Relaxed structures from a DFT study of Zn on Si's site near the interface of amorphous SiO2 on amorphous InGaZnO4

They can include metastable forms and reference structures, such as a clean host or a free molecule. Learned potentials proposed many of the starting structures, and made any amorphous part.

A periodic cell (Ga40In40O300Si69Zn41), relaxed in HSE06:
490
Lattice="11 11 0 -11 11 0 0 0 26.3236" pbc="T T T"
O -6.218 10.328 0.006
Si -1.676 10.092 0.067
Si 9.286 10.081 0.091
O 4.722 10.332 0.066
O -3.366 9.983 0.155
O 7.595 9.982 0.188
O -1.231 11.566 0.364
O 9.737 11.556 0.365
O 6.71 12.925 0.399
O 1.563 7.509 0.518
O -4.262 12.909 0.466
O 1.562 18.512 0.522
Zn -2.158 2.161 0.587
Zn 0.45 5.826 0.586
Zn -2.142 13.157 0.632
O -6.352 14.761 0.591
O 4.644 14.795 0.574
Zn 0.447 16.822 0.582
O 2.172 2.509 0.728
Ga -4.707 11.165 0.724
Ga 6.259 11.191 0.699
O 2.161 13.521 0.723
O -8.841 10.458 0.821
O 2.082 10.466 0.802
In -5.584 5.827 0.93
In 5.397 5.811 0.907
O -1.457 6.077 0.983
O -1.455 17.055 1.008
O 6.678 7.447 1.107
O -4.322 7.476 1.123
O -0.989 9.073 1.151
O -1.01 20.068 1.169
In -2.348 7.623 1.897
Ga 0.931 8.773 1.893
In -2.359 18.605 1.897
Ga 0.941 19.744 1.92
Zn 3.019 3.888 1.977
Zn 3.007 14.912 1.97
O -1.925 3.25 2.154
O 1.077 4.762 2.188
In -9.071 12.023 2.198
In 1.887 12.042 2.19
O -1.931 14.239 2.204
O 1.074 15.771 2.189
O -4.94 10.802 2.481
O 6.052 10.858 2.466
Zn 4.599 9.462 2.645
O 4.336 5.446 2.667
Zn -6.375 9.422 2.729
O 4.335 16.456 2.687
Ga -0.291 3.64 2.846
O 2.71 8.527 2.807
O -8.291 8.49 2.852
Ga -0.294 14.653 2.87
O -0.032 7.532 3.081
O -10.25 10.28 3.133
O 0.737 10.302 3.131
O -0.028 18.516 3.091
O -4.988 13.883 3.184
O 6.022 13.92 3.189
O 0.46 2.036 3.295
O 3.508 11.003 3.31
O 0.466 13.055 3.332
O -7.476 10.957 3.36
O -7.835 13.523 3.408
O 3.153 13.587 3.433
Zn -3.127 13.545 3.524
Zn 7.879 13.563 3.463
O 8.18 8.611 3.642
Zn 3.686 7.056 3.695
O -2.808 8.606 3.66
Zn 7.432 10.371 3.809
Ga -5.412 15.558 3.787
Ga 5.581 15.582 3.807
Zn 3.675 18.033 3.757
O -3.958 5.692 3.905
Zn 0.814 5.945 3.884
Zn -3.569 10.359 3.857
O -3.948 16.667 3.904
Zn 0.816 16.948 3.919
In -5.964 12.259 4.016
In 5.035 12.282 3.974
Ga 2.251 9.906 4.132
O 5.156 8.294 4.162
Ga -8.752 9.882 4.164
O 8.569 11.908 4.226
O -5.859 8.266 4.256
O -2.421 11.876 4.268
O -0.668 4.592 4.446
O -0.623 15.58 4.486
In -0.351 0.669 4.644
In -0.344 11.666 4.678
Zn -4.141 7.476 4.833
Zn 6.863 7.466 4.787
In -1.013 8.223 4.787
In -1.024 19.227 4.777
O 2.432 6.249 4.91
O 2.434 17.19 4.969
Ga -8.453 13.238 5.141
O 6.194 10.995 5.225
Ga 2.57 13.264 5.16
O -4.824 10.959 5.261
In -2.56 5.022 5.355
O -9.264 11.594 5.412
O 1.767 11.618 5.396
O -6.217 15.663 5.43
In -2.58 15.985 5.385
O 4.827 15.689 5.488
O -3.687 14.202 5.569
O 7.34 14.258 5.593
O -8.347 9.08 5.726
O 2.681 9.091 5.676
O -0.565 20.928 5.734
O -2.378 7.017 5.838
Zn 5.072 9.43 5.845
O -0.425 9.886 5.752
O -2.365 18.001 5.822
O 1.766 3.687 5.934
Zn -5.936 9.421 5.949
O -6.769 12.91 5.921
O 4.283 12.977 5.881
O 0.235 7.049 6.105
O 0.245 18.12 6.113
Ga 3.099 4.973 6.211
O 1.887 14.633 6.22
O -0.893 1.919 6.291
Zn -0.137 3.715 6.274
In 7.941 12.292 6.338
O -0.862 12.901 6.329
Zn -0.105 14.697 6.316
Ga 3.179 16.01 6.288
Ga 1.961 7.582 6.445
In -3.061 12.309 6.388
Ga 1.959 18.584 6.537
O 6.228 8.023 6.778
Ga -5.431 14.554 6.755
Ga 5.711 14.609 6.751
O -4.778 8.018 6.883
O -1.495 15.832 7.236
O -1.539 4.836 7.305
In -8.95 10.568 7.28
In 2.03 10.557 7.25
O 3.181 6.474 7.358
O 4.29 10.271 7.447
O 3.215 17.489 7.419
Ga -0.946 6.673 7.506
O -2.86 10.537 7.48
O 8.071 10.567 7.537
Ga -0.966 17.671 7.474
Zn -0.977 9.9 7.624
O -6.751 10.212 7.573
Ga 4.559 12.093 7.607
O -4.878 12.927 7.635
O 6.197 12.947 7.585
Zn -1.025 20.932 7.625
O 3.852 3.97 7.709
Ga -6.482 12.033 7.725
O -4.461 15.943 7.656
O -4.436 4.963 7.798
Zn 5.28 6.557 7.765
Ga -3.473 8.834 7.896
Ga 7.504 8.812 7.851
O 4.011 14.976 7.92
Zn -5.68 6.664 8.015
O 1.657 8.643 8.112
O 2.799 12.339 8.185
O -1.778 19.171 8.236
O 1.684 19.66 8.207
Zn -0.526 1.755 8.291
O -1.761 8.159 8.256
O -8.223 12.347 8.335
O -10.66 11.029 8.409
O 0.344 11.03 8.446
Zn -0.609 12.729 8.376
O -2.513 13.27 8.42
O 8.563 13.265 8.454
Ga 2.456 14.093 8.524
Ga -2.982 4.072 8.637
Ga -3.101 15.068 8.634
Ga 2.569 3.15 8.725
O 0.617 14.308 8.748
O 0.456 17.198 8.711
O 0.689 3.313 8.758
O 0.413 6.198 8.775
O 4.534 7.695 9.253
In 2.316 7.05 9.354
Ga -4.127 12.499 9.434
Ga 6.956 12.46 9.378
In 2.321 18.012 9.431
O -6.559 7.615 9.528
In 4.786 9.722 9.489
O 6.831 9.005 9.581
O -4.147 9.058 9.607
O 5.156 11.772 9.593
Ga -0.215 15.748 9.597
Ga -0.121 4.705 9.684
In -6.222 9.628 9.732
O -5.901 11.709 9.674
O -2.044 16.095 9.75
Zn 4.97 15.157 9.913
Zn 0.963 20.654 9.947
O -1.99 4.908 9.998
Zn 0.965 9.693 9.971
O -4.236 14.283 10.041
O 6.762 14.264 10.02
O 3.218 14.064 10.298
O 2.923 10.146 10.431
O -7.655 14.152 10.409
O 3.527 5.875 10.646
O 3.409 16.626 10.625
O -8.127 10.149 10.719
O -0.726 21.251 10.719
O -4.784 5.805 10.795
O -0.71 10.265 10.811
Ga 4.965 7.006 10.929
In 8.369 9.5 10.856
In -2.675 9.678 10.902
O 7.741 11.642 10.864
O -3.367 11.677 10.893
In 3.138 12.098 10.896
In -7.885 12.189 10.936
Zn -5.897 14.915 10.856
O 1.397 8.041 11.072
O -4.757 16.769 11.068
O 1.392 19.038 11.129
O 0.688 4.991 11.3
Ga -3.047 5.79 11.284
O -1.236 13.383 11.305
O 0.475 15.979 11.293
Ga -2.926 16.744 11.301
O -1.189 2.503 11.424
Ga -6.253 6.727 11.373
Zn 2.303 15.286 11.522
Ga -0.507 0.801 11.7
O -2.076 7.265 11.69
O -1.996 18.295 11.684
Ga -0.425 11.837 11.785
O 1.207 1.429 11.906
O 1.299 12.461 11.91
In 7.813 13.573 11.858
In -3.249 13.578 11.981
Zn 2.506 5.252 12.066
O 4.653 8.404 12.106
O -6.285 8.487 12.066
In 0.015 6.918 12.229
O -5.337 13.552 12.413
In 0.163 17.887 12.371
O 5.822 13.572 12.477
Zn -0.691 14.882 12.535
O -2.621 15.46 12.508
Zn 0.086 3.57 12.555
In -8.327 8.972 12.71
O 7.48 9.336 12.726
O -3.457 9.423 12.82
In 2.626 8.645 12.878
O 3.627 12.184 12.939
O -3.181 4.747 12.98
O -7.407 11.992 12.985
O 4.508 16.708 13.143
O 3.342 4.014 13.277
O 1.913 6.701 13.343
O 9.867 10.914 13.274
O -1.049 10.977 13.374
O 2.179 17.909 13.413
O -0.701 5.301 13.457
Ga 5.682 9.142 13.529
Ga -5.31 9.227 13.521
Si -5.935 12.483 13.503
Si 5.101 12.488 13.532
O 2.435 15.171 13.46
Zn -2.511 7.955 13.588
O -5.055 11.115 13.569
O 5.871 11.063 13.599
Zn 7.856 11.053 13.558
Zn -2.492 18.875 13.584
O -0.612 8.337 13.693
O -0.574 19.356 13.741
O 2.012 3.73 13.827
O 1.387 10.037 13.761
O -9.674 10.22 13.832
Zn -3.074 11.113 13.781
O -0.5 16.511 13.769
O 8.187 12.892 13.94
In 1.868 13.032 13.897
Si 3.041 16.635 13.926
In -9.224 12.478 14.022
O -0.165 13.65 14.028
In 5.717 15.152 13.972
O -0.184 2.41 14.134
Si -0.157 9.824 14.13
O -2.763 12.976 14.061
Si -0.229 20.866 14.144
Si -2.066 5.093 14.242
O -4.527 7.866 14.525
O 4.029 9.125 14.549
O -6.999 9.291 14.504
O 6.634 7.943 14.604
O 5.012 13.412 14.825
O -4.768 16.321 14.752
Si -1.588 2.385 14.913
Zn 1.597 5.563 14.89
O -6.042 13.145 14.947
Si -1.494 13.495 14.945
In -6.319 15.111 14.946
O -2.548 6.47 14.997
Si -1.228 16.412 15.184
O -2.459 17.508 15.238
O -2.084 3.888 15.283
Si -4.112 17.578 15.437
O -4.786 5.284 15.514
O -1.849 14.965 15.528
O 3.321 16.631 15.519
Si -4.122 6.709 15.566
O -0.654 9.971 15.687
O -0.717 21.067 15.681
O 2.103 12.757 15.848
O 3.361 5.486 15.868
O -8.889 12.786 15.981
O 0.234 5.385 16.123
Si -6.926 9.63 16.099
Si 4.064 9.553 16.128
O -1.199 12.505 16.191
O -1.409 1.536 16.269
O 5.334 10.533 16.295
O -5.617 10.56 16.289
O -0.118 16.775 16.279
O -3.098 10.784 16.443
O 7.834 10.704 16.539
O 2.742 10.308 16.639
Si -1.48 10.982 16.633
O -8.238 10.353 16.682
Si 9.422 10.987 16.691
O 6.545 6.77 17.006
O -6.654 8.337 17.005
Si 3.515 16.105 17.042
O -4.255 7.235 17.086
O 4.361 8.276 17.061
Si 2.449 11.855 17.1
O 4.271 14.699 17.056
Si -4.479 11.14 17.247
Si -8.551 11.864 17.221
Si 6.445 11.167 17.258
O -6.554 14.727 17.258
Si 3.475 5.066 17.425
O 6.241 12.768 17.363
O -4.709 12.73 17.49
Si 0.485 5.343 17.668
O 2.02 15.979 17.669
Si 0.498 16.532 17.723
Si 5.318 7.304 17.916
Si -5.675 7.397 17.872
Si 4.881 13.487 17.909
O 2.016 4.806 18.037
O 3.739 12.351 17.966
O 4.445 17.053 17.98
O -7.255 12.356 18.086
Si -6.052 13.41 18.093
O -1.097 10.722 18.17
O 9.904 10.697 18.192
O 1.238 11.875 18.169
O 4.362 6.065 18.332
O 0.391 6.848 18.308
O -9.755 11.848 18.293
O 0.496 18.004 18.395
O -0.554 4.41 18.494
O -0.449 15.529 18.568
O -4.499 10.453 18.71
O 6.405 10.57 18.759
Si -0.086 11.659 19.028
Si -0.114 0.618 19.099
O 5.948 8.031 19.226
O -5.24 8.015 19.311
O -0.915 13.022 19.286
O -0.959 1.961 19.381
O 5.277 14.054 19.382
O 2.466 7.999 19.526
O -5.696 13.94 19.572
O 2.574 19.107 19.633
Si 1.012 7.297 19.707
Si -0.703 3.489 19.796
Si -0.698 14.523 19.8
Si 1.156 18.344 19.806
Si -5.115 9.54 19.882
Si 5.861 9.538 19.86
O 4.292 9.773 20.186
O -6.64 9.922 20.294
O 0.292 10.987 20.438
O 3.127 4.062 20.537
O 0.067 8.369 20.463
O -10.767 10.923 20.501
O 3.069 14.863 20.505
O 1.419 16.968 20.583
O 0.651 3.476 20.676
O -1.916 4.039 20.735
O 1.226 6.014 20.657
Si 4.664 14.79 20.661
O -1.965 15.006 20.703
O 0.188 19.303 20.665
Si 3.263 8.682 20.76
O 0.588 14.493 20.761
Si -6.318 14.77 20.795
O 5.169 16.324 20.834
Si -7.661 8.819 20.873
O -5.617 16.221 20.96
Si 1.722 4.566 21.133
Si 1.752 15.508 21.142
O -4.272 9.728 21.235
Si 0.586 9.663 21.294
O 6.636 9.749 21.251
Si 0.627 20.672 21.417
O 4.018 7.515 21.606
O 2.159 9.46 21.647
O -6.932 7.655 21.745
O -8.786 9.591 21.742
O 5.005 13.975 22.007
Si 5.016 6.338 22.069
Si -6.005 6.369 22.052
O -6.129 13.915 22.145
Si -2.174 3.929 22.32
Si -2.244 14.915 22.29
O -4.517 6.869 22.384
O 6.432 6.981 22.456
O -3.526 13.988 22.574
O 7.558 13.992 22.61
O 1.864 4.693 22.733
O -0.168 9.773 22.698
O 1.887 15.698 22.733
O -2.114 8.007 22.829
Si -4.237 10.309 22.763
Si 6.739 10.341 22.768
O -2.11 19.004 22.821
O -0.147 20.781 22.809
O -4.937 11.76 22.897
O 6.075 11.808 22.903
O -0.824 3.408 23.026
O -2.449 5.383 23.036
O 8.333 10.562 23.025
Si 6.112 13.404 23.02
O -0.908 14.4 23.031
O -2.521 16.382 22.964
O -2.659 10.571 23.061
Si -4.931 13.352 23.061
Si -3.156 6.847 23.209
Si -3.165 17.855 23.204
O 4.337 5.541 23.328
O 4.35 16.549 23.317
Si -1.565 9.439 23.386
Si 9.415 9.435 23.405
O -4.877 9.286 23.808
Si 2.889 5.058 23.908
O 6.1 9.362 23.858
Si 2.91 16.061 23.911
O 5.739 13.881 24.526
Si -0.423 3.455 24.596
O -5.241 13.796 24.584
Si -0.458 14.462 24.588
O 2.363 6.361 24.729
O 2.375 17.355 24.743
O 0.734 2.361 24.848
O 2.962 3.709 24.813
O -3.432 6.904 24.813
O 0.722 13.389 24.828
O 2.968 14.705 24.806
O -3.411 17.897 24.815
O -1.312 9.401 24.971
O -1.396 20.372 24.996
O -8.157 9.098 25.078
O 2.827 9.101 25.076
O -8.015 11.933 25.112
O 2.96 11.934 25.111
O -0.094 4.944 25.184
O -0.128 15.961 25.16
O -1.861 3.204 25.337
Si 2.246 2.373 25.439
Si 2.23 13.382 25.43
O -1.871 14.2 25.372
In -2.294 5.283 25.646
In 6.216 8.44 25.632
In -4.793 8.452 25.633
Si 2.756 7.593 25.707
In -2.305 16.28 25.671
Si 2.764 18.593 25.717
Si -7.825 10.492 25.885
Si 3.131 10.495 25.891
Si -5.05 14.202 26.133
Si 5.935 14.239 26.088
O -6.685 7.299 26.198
O 4.313 7.298 26.178
O -4.133 4.573 26.297
O -4.141 15.558 26.303

A periodic cell (Ga40In40O300Si69Zn41, charge -1, net moment 1 μB), relaxed in HSE06:
490
Lattice="11 11 0 -11 11 0 0 0 26.3236" pbc="T T T"
Si -1.677 10.087 0.067
Si 9.299 10.072 0.093
O -3.366 9.974 0.158
O 7.611 9.979 0.181
O -1.24 11.565 0.346
O 9.758 11.548 0.357
O -4.277 12.91 0.431
O 6.722 12.903 0.402
O 1.564 7.506 0.523
O 1.555 18.513 0.52
Zn 0.454 5.814 0.589
Zn 8.845 13.144 0.581
Zn -2.153 13.155 0.614
O -6.36 14.776 0.567
O 4.658 14.767 0.564
Zn 0.441 16.821 0.592
O 2.173 2.52 0.712
Ga -4.712 11.166 0.714
Ga 6.268 11.171 0.727
O 2.176 13.511 0.729
O -8.829 10.48 0.807
O 2.152 10.476 0.813
In -5.59 5.801 0.927
In 5.399 5.816 0.935
O -1.452 6.06 0.984
O -1.463 17.061 1.003
O -4.316 7.441 1.099
O 6.676 7.454 1.112
O -0.987 9.068 1.148
O -1.014 20.058 1.178
In -2.346 7.617 1.876
Ga 0.932 8.738 1.924
In -2.367 18.598 1.92
Ga 0.923 19.726 1.937
Zn 3.01 3.891 1.984
Zn 2.983 14.895 1.988
O -1.951 3.215 2.16
O 1.054 4.747 2.189
In -9.085 12.027 2.191
In 1.917 12.023 2.21
O -1.955 14.232 2.187
O 1.059 15.754 2.184
O -4.963 10.8 2.465
O 6.049 10.79 2.483
O 4.325 5.431 2.682
Zn -6.401 9.424 2.724
O 4.303 16.414 2.666
O 2.714 8.488 2.839
Zn 4.618 9.403 2.76
Ga -0.321 3.628 2.851
O -8.316 8.485 2.853
Ga -0.312 14.631 2.852
O -0.056 7.514 3.087
O -10.256 10.281 3.119
O 0.75 10.281 3.114
O -0.046 18.496 3.091
O 5.992 13.838 3.188
O -5.022 13.874 3.179
O 0.443 2.027 3.298
O 0.435 13.022 3.293
O -7.496 10.956 3.352
O 3.513 10.955 3.362
O -7.864 13.526 3.413
O 3.137 13.546 3.443
Zn -3.154 13.541 3.509
Zn 7.86 13.517 3.478
O -2.846 8.596 3.62
O 8.17 8.571 3.679
Zn 3.653 18.01 3.731
Zn 3.665 7.014 3.762
Ga -5.436 15.541 3.822
Ga 5.535 15.507 3.789
O -4.011 5.621 3.879
Zn 0.783 5.926 3.899
Zn -3.605 10.345 3.851
Zn 7.414 10.32 3.87
O -3.971 16.648 3.938
Zn 0.796 16.927 3.935
In 5.04 12.212 4.035
In -5.99 12.254 4.027
O -5.878 8.236 4.217
Ga -8.771 9.888 4.174
Ga 2.231 9.87 4.161
O -2.453 11.863 4.246
O 8.558 11.861 4.248
O 5.142 8.228 4.275
O -0.71 4.578 4.443
O -0.64 15.557 4.463
In -0.371 11.648 4.649
In -0.357 0.649 4.651
Zn -4.191 7.435 4.782
In -1.091 8.186 4.785
In -1.028 19.203 4.793
O 2.389 6.215 4.934
Zn 6.853 7.415 4.9
O 2.431 17.168 4.953
Ga -8.476 13.245 5.149
O -4.871 10.926 5.248
Ga 2.575 13.229 5.181
O 6.159 10.897 5.27
In -2.635 4.986 5.371
O -9.263 11.583 5.414
O 1.74 11.595 5.397
In -2.587 15.958 5.402
O -3.699 14.182 5.543
O -6.256 15.635 5.457
O 4.765 15.584 5.456
O 7.296 14.182 5.586
O 2.6 9.037 5.711
O -8.296 9.068 5.714
O -0.469 9.865 5.702
O -0.424 20.877 5.721
O -2.498 6.998 5.795
O -2.351 17.971 5.84
Zn -5.998 9.393 5.939
O -6.807 12.887 5.928
O 4.27 12.905 5.934
O 1.768 3.657 6.02
Zn 5.077 9.317 5.989
O 0.116 7.024 6.108
O 0.262 18.077 6.094
O 1.871 14.607 6.199
O -0.871 1.909 6.292
Zn -0.154 3.723 6.259
Ga 3.081 4.991 6.29
O -0.886 12.887 6.303
Zn -0.099 14.669 6.271
Ga 3.157 15.99 6.29
In -3.079 12.309 6.373
In 7.965 12.287 6.374
Ga 1.828 7.551 6.486
Ga 1.97 18.577 6.521
Ga 5.626 14.504 6.745
Ga -5.417 14.612 6.801
O -4.852 8.02 6.899
O 6.282 7.953 6.933
In 2.006 10.528 7.247
O -1.452 15.795 7.213
O -1.575 4.817 7.266
In -8.954 10.566 7.285
O -2.884 10.537 7.431
O 8.2 10.52 7.423
O 3.221 17.477 7.404
O 2.797 6.364 7.474
Ga -1.018 6.649 7.548
Ga -0.931 17.632 7.477
Zn -1.007 9.886 7.572
O 4.242 10.148 7.556
O -6.776 10.249 7.578
O 6.157 12.837 7.616
O -4.89 12.949 7.632
O -4.329 15.925 7.628
Zn -0.929 20.873 7.608
O -4.468 4.908 7.692
Ga 4.539 11.959 7.69
Ga -6.508 12.073 7.702
O 3.893 3.971 7.774
Ga 7.581 8.845 7.87
Ga -3.529 8.852 7.862
O 3.977 14.945 7.911
Zn -5.67 6.628 8.053
O 1.525 8.683 8.145
O -1.831 8.169 8.217
O 2.78 12.281 8.222
O -1.715 19.142 8.242
O 1.653 19.656 8.169
Zn -0.547 1.747 8.307
Zn 5.81 6.574 8.427
O -10.645 11.035 8.437
O 0.296 11.037 8.407
O -8.234 12.372 8.395
Zn -0.621 12.732 8.354
O 8.532 13.229 8.425
O -2.517 13.255 8.427
Ga -3.055 4.021 8.592
Ga 2.461 14.041 8.556
Ga -3.021 15.053 8.628
Ga 2.532 3.179 8.701
O 0.507 17.156 8.686
O 0.665 3.333 8.79
O 0.631 14.266 8.777
O 0.252 6.255 8.884
In 2.216 7.104 9.398
O 4.387 7.56 9.406
Ga 6.874 12.426 9.409
Ga -4.172 12.557 9.437
In 2.32 18.023 9.42
O -6.601 7.646 9.514
O -4.176 9.131 9.579
O 6.88 9.123 9.562
Ga -0.15 15.729 9.615
Ga -0.217 4.699 9.693
In -6.241 9.649 9.692
In 4.786 9.551 9.685
O 5.086 11.666 9.664
O -5.939 11.759 9.678
O -1.963 16.091 9.715
O -2.069 4.87 9.919
Zn 0.834 9.747 9.921
O 6.685 14.24 9.942
Zn 4.942 15.181 9.922
O -4.243 14.344 10.04
Zn 0.946 20.659 9.976
O 3.224 14.057 10.318
O -4.576 17.252 10.376
O -7.73 14.214 10.46
O -4.822 5.887 10.579
O 3.403 16.629 10.618
O -8.123 10.121 10.678
O 2.912 10.122 10.684
O -0.774 10.405 10.801
O -0.709 21.281 10.792
In 8.369 9.535 10.934
In -2.719 9.791 10.858
O 7.712 11.645 10.854
O -3.382 11.758 10.879
In -7.884 12.152 10.879
O 3.013 6.166 11.043
In 3.232 12.117 10.991
Zn -5.841 14.788 11.04
O 1.205 8.193 11.066
Ga -2.948 16.874 11.136
O 1.408 19.041 11.116
Ga -3.127 5.705 11.243
Ga -6.25 6.74 11.344
Ga 4.808 6.69 11.266
O -1.222 13.465 11.342
O 0.494 16.007 11.317
O -1.223 2.467 11.419
O 0.492 4.966 11.373
Zn 2.313 15.297 11.539
O -1.97 18.369 11.645
O -2.103 7.148 11.709
Ga -0.454 0.826 11.766
Zn 2.473 4.51 11.778
Ga -0.405 11.919 11.832
In 7.759 13.579 11.832
O 1.262 1.464 11.899
O 1.33 12.507 11.935
O 4.732 8.453 12.038
In -3.224 13.646 11.974
O -6.245 8.484 12.089
In -0.017 6.943 12.164
O -5.285 13.335 12.332
O 4.932 5.145 12.402
O 5.738 13.477 12.36
O -2.743 15.605 12.407
In 0.191 17.929 12.38
Zn -0.755 14.983 12.541
Zn -0.346 3.733 12.611
In 2.662 8.956 12.585
O -3.301 4.539 12.659
In -8.281 8.982 12.721
O -3.46 9.46 12.768
O 7.56 9.42 12.854
O -7.378 11.889 12.932
O 3.614 12.148 13.074
O 4.6 16.713 13.116
O 1.903 6.986 13.417
O -1.062 11.005 13.388
O 9.925 11.009 13.374
O 2.248 17.904 13.393
Zn -2.519 7.91 13.5
Ga 5.719 9.15 13.509
Si -5.935 12.416 13.509
O 2.485 15.197 13.471
O 2.451 3.867 13.584
Ga -5.235 9.163 13.558
Si 5.126 12.521 13.552
Zn -2.491 18.835 13.566
O -0.642 8.344 13.68
O 5.917 11.102 13.654
Zn 7.895 11.145 13.724
O -0.578 19.385 13.724
O -0.51 5.454 13.76
O 1.366 10.062 13.754
O -9.625 10.184 13.798
O -5.044 11.08 13.764
Zn -3.068 11.146 13.766
O -0.548 16.557 13.759
In -9.092 12.774 13.941
In 1.876 13.11 13.927
In 5.979 15.204 13.89
Si 3.142 16.646 13.911
O -2.757 13.028 14.043
O 8.233 13.026 14.037
O -0.171 13.692 14.01
Si -0.17 9.831 14.119
O -0.126 2.593 14.151
Si -0.17 20.879 14.152
In -6.338 15.348 14.313
O 6.552 7.679 14.355
O -4.242 7.785 14.495
O 4.06 9.207 14.492
Zn 1.718 5.365 14.619
O -6.896 9.175 14.551
O -6.209 13.355 14.763
O 5.159 13.524 14.79
Si -1.488 13.523 14.94
Si -1.514 2.472 14.976
Si -1.19 5.379 15.22
Si -1.224 16.446 15.203
O -4.737 16.14 15.259
O -2.445 17.54 15.285
O -1.861 3.964 15.542
O -4.583 5.289 15.514
O -2.251 6.568 15.512
O -1.823 14.99 15.541
O 3.419 16.672 15.508
Si -4.107 17.553 15.478
O 3.373 5.503 15.661
Si -3.911 6.694 15.673
O -0.644 9.968 15.686
O -0.651 21.026 15.708
O -8.968 12.847 15.947
O 2.106 12.924 15.897
O 0.193 5.516 16.139
Si -6.91 9.624 16.118
Si 4.062 9.637 16.06
O -1.192 12.51 16.169
O -1.281 1.521 16.258
O -5.601 10.539 16.339
O 5.374 10.555 16.298
O -0.071 16.791 16.259
O 2.754 10.441 16.541
O -3.077 10.779 16.477
O 7.884 10.752 16.497
O -8.236 10.406 16.571
Si -1.462 10.989 16.628
Si 9.488 10.981 16.676
O 6.605 7.14 16.965
O 4.26 8.373 17.042
O 4.342 14.729 17.049
Si 3.571 16.125 17.024
O -4.278 7.315 17.116
O -6.713 8.379 17.108
Si -8.55 11.903 17.146
Si 2.474 11.954 17.092
Si 3.579 5.072 17.202
Si 6.493 11.187 17.245
O -6.567 14.715 17.184
Si -4.46 11.148 17.27
O -4.697 12.738 17.444
O 6.293 12.786 17.377
O 2.068 15.992 17.635
Si 0.579 5.418 17.728
Si 0.55 16.545 17.699
O 2.084 4.862 17.835
Si 5.288 7.427 17.846
Si -5.689 7.433 17.908
Si 4.936 13.519 17.909
O -7.243 12.366 18.008
O 3.78 12.396 17.966
Si -6.049 13.443 18.008
O 4.476 17.063 17.999
O 4.419 6.095 18.129
O -1.046 10.742 18.16
O 9.914 10.706 18.201
O 1.282 11.921 18.186
O 0.495 6.935 18.278
O -9.728 11.84 18.256
O 0.546 18.016 18.377
O -0.474 4.478 18.497
O -0.399 15.546 18.553
O -4.479 10.486 18.747
O 6.459 10.577 18.745
Si -0.053 11.691 19.023
Si -0.081 0.634 19.072
O 5.833 8.078 19.237
O -0.909 2.002 19.319
O -0.895 13.046 19.281
O -5.239 8.039 19.352
O 5.323 14.084 19.388
O -5.686 13.957 19.506
O 2.544 8.072 19.55
O 2.601 19.118 19.647
Si 1.102 7.36 19.707
Si -0.672 3.511 19.785
Si -0.663 14.548 19.787
Si 1.176 18.366 19.797
Si -5.104 9.568 19.909
Si 5.875 9.584 19.863
O -6.627 9.948 20.331
O 4.329 9.886 20.261
O 0.312 11.011 20.435
O 3.127 4.025 20.498
O 0.127 8.386 20.474
O -10.743 10.972 20.495
O 3.097 14.912 20.48
O 1.294 6.012 20.562
O 1.411 16.995 20.596
O 0.198 19.344 20.626
O 0.66 3.503 20.684
O -1.901 4.049 20.703
O 0.625 14.504 20.748
Si -6.302 14.781 20.729
Si 4.688 14.814 20.661
O -1.921 15.043 20.697
Si 3.316 8.763 20.802
Si -7.648 8.836 20.892
O -5.668 16.265 20.897
O 5.203 16.342 20.857
Si 1.758 4.577 21.114
Si 1.776 15.532 21.134
O 6.695 9.755 21.235
Si 0.612 9.701 21.307
O -4.254 9.751 21.259
Si 0.634 20.703 21.399
O 4.047 7.579 21.643
O 2.181 9.512 21.675
O -8.784 9.61 21.744
O -6.934 7.666 21.77
Si 5.027 6.36 22.046
O 5.003 13.981 22.006
Si -5.993 6.388 22.07
O -6.08 13.948 22.09
Si -2.172 3.94 22.293
Si -2.207 14.934 22.283
O -4.512 6.908 22.398
O 6.466 6.958 22.415
O -3.489 14.005 22.552
O 7.56 14 22.572
O 1.885 4.753 22.706
O -0.163 9.796 22.697
O 1.92 15.703 22.724
O -2.099 8.023 22.816
Si -4.227 10.335 22.783
Si 6.762 10.338 22.759
O -2.097 19.014 22.822
O -0.144 20.8 22.789
O -4.92 11.79 22.907
O 6.088 11.804 22.874
O -0.827 3.417 23.01
O -2.446 5.398 22.988
O 8.348 10.575 23.047
Si -4.905 13.388 23.037
Si 6.12 13.401 23.003
O -0.875 14.41 23.025
O -2.486 16.394 22.973
O -2.648 10.591 23.083
Si -3.139 6.861 23.201
Si -3.151 17.863 23.2
O 4.355 5.558 23.309
O 4.37 16.559 23.335
Si 9.43 9.442 23.409
Si -1.557 9.451 23.39
O -4.87 9.312 23.825
O 6.121 9.339 23.828
Si 2.91 5.077 23.897
Si 2.924 16.068 23.916
O 5.767 13.862 24.516
Si -0.423 3.457 24.582
O -5.225 13.855 24.552
Si -0.446 14.469 24.59
O 2.379 6.367 24.732
O 2.377 17.362 24.737
O 0.742 2.369 24.824
O 2.965 3.712 24.776
O -3.404 6.904 24.805
O 0.732 13.396 24.838
O 2.975 14.713 24.811
O -3.418 17.902 24.806
O -1.303 9.392 24.972
O -1.365 20.367 24.997
O -8.158 9.1 25.075
O 2.834 9.104 25.076
O -8.006 11.942 25.092
O 2.972 11.941 25.099
O -0.096 4.947 25.169
O -0.122 15.966 25.164
O -1.855 3.195 25.329
Si 2.253 2.381 25.423
Si 2.243 13.385 25.437
O -1.868 14.206 25.356
In -2.294 5.276 25.65
In -4.795 8.446 25.635
In 6.208 8.454 25.633
Si 2.763 7.6 25.717
In -2.308 16.285 25.666
Si 2.76 18.597 25.72
Si -7.821 10.501 25.872
Si 3.165 10.504 25.88
Si -5.053 14.22 26.116
Si 5.95 14.216 26.084
O -6.69 7.296 26.205
O 4.317 7.302 26.19
O -4.126 4.557 26.287
O -6.213 10.327 26.304
O 4.769 10.338 26.318
O -4.135 15.565 26.32
